bare Ru(0001), reaction C8H17S* → C8H16 + SH* at a full inhibitor layer of 1-octanethiol (bound by OctSH → C8H17S* + ½ H2; 5.7 per nm²), 1.57 nm² cell by r²SCAN+rVV10 => length of the new H-S bond in the product 1.37 Å